DFT results

According to DFT-LDA, the (110) face of MnZnS2 (P4/mmm, #123) (7.3 Å thick film) has a total magnetic moment per atom of 1.1 μ_B/atom.